| formula | space group | method | r2SCAN gap without the coupling [eV] |
|---|---|---|---|
| IrBiP | P21/c | DFT-r2SCAN | 0.22 |
| rubidium sodium gold phosphide RbNa₂Au₃P₂ | #166 | DFT-r2SCAN | 0.62 |
| In2(N2H6)F8·2H2O | P-1 | DFT-r2SCAN | 5.84 |
| MgSb₂Te₄ | #166 | DFT-r2SCAN | 0.62 |
| sodium strontium tantalum oxide Na₂SrTa₂O₇ | #139 | DFT-r2SCAN | 2.61 |
| Rb₂CeI₄Cl₂ | #12 | DFT-r2SCAN | 0.96 |
| CsZnScTe3 | Cmcm | DFT-r2SCAN | 1.25 |
| SrSO₄ (strontium sulfate) | #181 | DFT-r2SCAN | 6.29 |